Calculations on the zinc-boron pair (Zn_Si–B_Si) in diamond cubic silicon (Fd-3m) (charge 0, spin 1/2, about Cs symmetry, nucleus: Si with 4 Si at 2.36 to 2.37 Å, 3.81 Å from the atom with the most spin, mean of 2 alike, the higher in isotropic coupling's size of 2 such) with PBEsol on HSE06 geometries (remark: the ground state is unsure; probably depends on the cell's size) yield a N↑ − N↓ in the atom's Voronoi cell of 0.024 electrons.
Calculations on the aqueous half-reaction [CeF6]²⁻ + e⁻ ⇌ [CeF6]³⁻ with r²SCAN-D4/SMD//B3LYP-D4 with 12 explicit outer waters (remark: the method's mean absolute error on like measurements is 0.30 V; Ce's f orbital was held fixed, which can move it by several kJ/mol) yield a standard half-cell reduction potential versus SHE of -0.07 V.
Calculations on a Zn atom (bonded to 4 O at 1.90 to 2.16 Å and 1 Zn at 2.69 Å; 4.4 Å from the defect's centre; 4.4 Å into the amorphous InGaZn4O7 from the interface) at C on O's site with added H (charge +4; spin moment 1 μB; 1.6 Å into the amorphous InGaZn4O7 from the interface) in a stack of amorphous Al2O3 on amorphous InGaZn4O7 with HSE (remark: one small model of the interface; includes a wider rearrangement of the stack; a lower structure may be missing) yield a ground-state intrinsic atomic orbital (IAO) charge on the zinc atom of 1.49 e.
With r²SCAN+rVV10, we obtain for Pca2₁ ZrO2 with 6.25% La on cation sites, compensated by vacancies on 1.56% of O sites (coherently strained (111) film, +1% biaxial, disorder represented by one Zr30La2O63 quasirandom cell, single ferroelectric domain, 1-axis long, 3-axis parallel to the fluorite-referenced polarization) (remark: not checked against measurements) a piezoelectric stress coefficient e33 of -1.55 C/m2, a piezoelectric stress coefficient e31 of -2.06 C/m2, a piezoelectric stress coefficient e32 of -2.06 C/m2, a piezoelectric stress coefficient e15 of -0.33 C/m2 and a piezoelectric stress coefficient e24 of 0.69 C/m2.
With harmonic transition-state theory on rev-vdW-DF2, we obtain for the reaction CCHCHCCHCHC* + O* → CCHCHCCHCC* + OH* on Rh(211) (remark: this method missed its lab check on barriers) a log10(kf/s⁻¹) at 200 °C, per site at unit coverages of -0.7, a log10(kf/s⁻¹) at 300 °C, per site at unit coverages of 1.8, a log10(kf/s⁻¹) at 400 °C, per site at unit coverages of 3.5 and a log10 of the reverse reaction rate per site in s⁻¹ at unit coverages and 300 °C of 5.6.
With HSE06-D3(BJ)//r²SCAN+rVV10, we obtain for the reaction O-H* + Hf(MeCp)2Me(OMe) → O-Hf(MeCp)2(OMe)* + CH4 (Hf(MeCp)2Me(OMe) = methoxo(methyl)bis(methylcyclopentadienyl)hafnium) at a full inhibitor layer of acetylacetone (enol) (bound by Hacac + OH* → C5H7O2* + H2O; 3.3 per nm²) on amorphous HfO2 with 6.7 OH per nm² (1.19 nm² cell) (remark: not checked against measurements; a surface atom is drawn up, over an unknown barrier; one patch of a glass that a learned potential made) an energy change of reaction from isolated reactants to adsorbed products of 0.17 eV.
With r²SCAN molecular dynamics, we obtain for one impact of a neutral 15 eV He atom on adsorbate-free W(100) (projectile launched perpendicular to the surface, aimed to miss one top-layer tungsten atom by 1.87 Å and another by 1.94 Å, 0 K target, depths taken from the highest host atom, negative above it) (remark: one trajectory, not a mean) a kinetic energy (KE) of the bombarding particle after 0.5 fs of 14.91 eV, a kinetic energy (KE) of the bombarding particle after 2.9 fs of 14.70 eV, a kinetic energy (KE) of the bombarding particle after 5.4 fs of 14.18 eV, a kinetic energy (KE) of the bombarding particle after 7.9 fs of 13.06 eV, a kinetic energy (KE) of the bombarding particle after 10.6 fs of 11.10 eV and a kinetic energy (KE) of the bombarding particle after 13.6 fs of 5.54 eV.
Calculations on layered hexagonal (held flat) Al0.75Sc0.25N with La on 16.7% of the cation sites (clamped to the wurtzite phase's (0001) plane at +1% biaxial strain, one quasi-random Al28Sc12La8N48 cell) with r²SCAN+rVV10 yield an average effective coordination number of Al of 3.5, a mean bond length at Al sites of 1.887 Å, an average effective coordination number of La of 4.0, a mean bond length at La sites of 2.323 Å, an average effective coordination number of Sc of 4.1 and a mean bond length at Sc sites of 2.077 Å.
With r²SCAN, we obtain for a Zn atom (bonded to 4 O; to 5 O without the defect; 2.67 Å from the defect) at an O vacancy (charge +2; the missing O was bonded to 2 In and 2 Zn; nearest metals In at 2.2 Å, In at 2.4 Å, Zn at 2.7 Å, Zn at 2.9 Å and Zn at 3.1 Å) in amorphous InGaZnO4 cooled from the melt at 270 K/ps (remark: not checked against measurements; a learned potential made the glass; without the cell's charged background, about 0.2 eV higher per unit of positive charge; with the core hole its sign may differ) an initial-state Zn 1s binding energy relative to the average for zinc in the defect-free film of -0.09 eV and an initial-state zinc 1s core-electron binding energy minus that of the same atom without the defect of 0.39 eV.
Calculations on the appearance of O⁺ from gaseous PdOF under electron impact (co-products: PdF + 2 e⁻) with B2GP-PLYP-D3(BJ)//ωB97X-D3(BJ) (remark: not checked against measurements) yield a thermochemical threshold Eth(0 K) of 16.37 eV.
With RPBE//rev-vdW-DF2, we obtain for the reaction Co(CO)* → Co* + CO* on Co/Si-terminated CoSi2(110) (remark: this method puts whole depositions too far uphill) a reaction energy relative to isolated adsorbed species, without coadsorbate interactions of -0.23 eV.
With rev-vdW-DF2//r²SCAN+rVV10, we obtain for the reaction Ge2H6 → GeH2(GeH3)* + H* on Ge(100)-2×1:H, with a single H on every dimer atom (simulation cell cross-section 1.28 nm²) (remark: r2SCAN+rVV10 missed its lab check on barriers) an activation energy Ea referenced to the adsorbed state of 1.66 eV and a ΔE‡ relative to the separated reactants of 1.32 eV.